Task: estimate the revTPSS result for BaPbAl4S8 (space group P422) (remark: doubtful: it includes the strain energy of another functional's geometry).
Answer: BaAl2S4–PbAl2S4 mixing energy (P4/nbm endmembers as reference) 4.939 meV per atom